According to HSE06-D3(BJ)//r2SCAN+rVV10 with a ωB97M-V cluster correction, the etch step (*Ge)Ge(OH)3 + H2O(g) + NH3(g) → *GeH + Ge(OH)4(g) + NH3(g) (H2O breaking the last Ge-Ge back bond, with NH3 as the proton's relay; once the site has reacted with 2 H2O) on Ge(100)-(2×1), with one H on each dimer atom (1.28 nm² cell) (remark: not checked against measurements) has a ΔE_ads of the co-adsorbed reactant pair (negative if favorable) of -0.95 eV.
According to RPBE, an O dangling bond (backed by one Si) near the interface of amorphous SiO2 on monolayer MoS2 (1.1 Å into the amorphous SiO2 from interface 2, total charge 0, reaction: O-H + H′2 → O-H′ + HH′) (remark: one path at one site in one model; the same calculation in HSE06 missed its lab check) has a forward reaction barrier of 3.04 eV, a barrier height for the reverse reaction of 2.98 eV and an EFS − EIS of 0.06 eV.
According to RPBE on r2SCAN geometries, an Ti atom occupying an W site in amorphous W4N (site-averaged) (remark: not checked against measurements; a learned potential made the glass; only 2 sites gave a value; sites were chosen for an easy hop of the host's atom) has a binding energy of the solute–V_W pair at neighbouring sites (positive = bound) of 0.10 eV.
According to optB88-vdW//rev-vdW-DF2, the reaction Ru(CH3)Cp(CO)2* + H* → Ru(CH3)(CO)2* + CpH* on Ru(0001) precovered with 10.1 H per nm² (surface cell area 1.59 nm²) (remark: the same calculation in rev-vdW-DF2 missed its lab check on clean surfaces' barriers; the layer rearranges into a higher form than its reference, and a lower one may exist; the search may have missed a lower arrangement of the layer; the path may rise further; only an estimate, as no saddle converged) has an Ea relative to separately adsorbed reactants of 2.71 eV.
At the r2SCAN meta-GGA level, an In atom (bonded to 6 O; 3.94 Å from the defect) at an O vacancy with one H 4.2 Å away (charge -1; as H on metal; the missing O was bonded to 2 In and 2 Ga; the metals nearest to the vacant site are In at 1.6 Å, Zn at 1.8 Å, Ga at 1.9 Å, Ga at 3.1 Å and Ga at 3.6 Å) in amorphous In-Ga-Zn-O (In:Ga:Zn = 2:3:1) (remark: such values missed their lab check, which had only other elements; a learned potential made the glass; it may ionize in a larger cell; metals trap two of the electrons, and in HSE06 such forms are almost never as stable as charge +1) shows a quadrupole coupling constant C_Q of ¹¹⁵In of 215 MHz and a quadrupolar asymmetry of 0.83.
At the r2SCAN meta-GGA level, the 11 non-hydroxyl O atoms (those within 4 Å of the defect) at interstitial H (charge +1; as a hydroxyl; nearest metals Zn at 2.3 Å, Zn at 2.4 Å, Zn at 2.6 Å, In at 2.8 Å and Zn at 3.0 Å) in amorphous In-Ga-Zn-O (In:Ga:Zn = 5:1:3) (remark: not checked against measurements; a learned potential made the glass; without the cell's charged background, about 0.2 eV higher per unit of positive charge) shows a mean O 1s binding energy shift in the initial-state approximation, relative to the same atoms without the defect of 0.15 eV.
According to r2SCAN meta-GGA, sulfur diffusing interstitially in c-boron nitride (path: the lowest for long-range travel, charge 0) (remark: not checked against measurements) has a diffusion barrier of 4.84 eV, a migration volume (positive if pressure raises the barrier) of -0.4 Å^3, a minimum ∂Em/∂ε_biax over orientations, (001) plane, tensile strain positive of -162 meV/%, a biaxial strain sensitivity of the activation energy for migration, (001) plane, tension positive, signed maximum over orientations of 177 meV/%, a minimum strain derivative of the migration barrier over orientations, uniaxial stress along [110] (tensile strain positive) of -123 meV/% and a maximum strain derivative of the migration barrier over orientations, uniaxial stress along [110] (tensile strain positive) of 255 meV/%.
According to a collision-limit estimate on PBE0-D3(BJ), the gas-phase reaction VCl3(NMe2) → VCl3 + NMe2 (remark: not checked against measurements) has an upper-limit estimate of log10(k∞ / s⁻¹) at T = 400 °C of -0.4.
According to HSE06 at r2SCAN's lattice, Hf on Y's site next to interstitial O in cubic Y2O3 (space group Ia-3) (charge -1, C1 symmetry, local vibrational mode: the highest of 3, mainly a stretch of Hf-O) (remark: its lab check passed, but had no case like this) has a harmonic vibrational wavenumber of 688 cm⁻¹.
At the HSE06 hybrid DFT level, Sc on Hf's site next to interstitial Cu in monoclinic HfO2 (space group P21/c) (net spin 1 μB at charge -1 and 0 μB at charge -2) (remark: one charge is never the lowest (negative U); such barriers missed their lab check, and real ones can be far lower) shows a classical e⁻ capture barrier (CCD curve crossing, q_initial = -1) of 0.00 eV and a Marcus activation energy for electron capture by the defect in charge state -1 of 0.00 eV.
According to r2SCAN+rVV10, tetragonal (P4mm) PbZr0.5Ti0.5O3(001) sandwiched between short-circuited Rh(001) electrodes (16 cation planes thick, ending in (Zr,Ti)O2 below and PbO above, ordered alloy, fcc Rh strained to fit the film, single domain, polarized toward the top interface, planes counted from the interface that the polarization points away from) (remark: not checked against measurements; the electrode is strained by up to 6.0%) has a cation ⟨q_Bader⟩ in cation layer 13 of 2.46 e, a cation ⟨q_Bader⟩ in cation layer 14 of 1.40 e, a cation ⟨q_Bader⟩ in cation layer 15 of 2.46 e and a cation ⟨q_Bader⟩ in cation layer 16 of 0.95 e.
According to r2SCAN with semicore states, an In atom (bonded to 5 O at 2.08 to 2.18 Å) in amorphous In-Ga-Zn-O (In:Ga:Zn = 3:2:1) (defect-free, melt-quenched sample 3) (remark: such values missed their lab check, which had only other elements; a learned potential made the glass) has a quadrupole coupling constant C_Q of ¹¹⁵In of 176 MHz.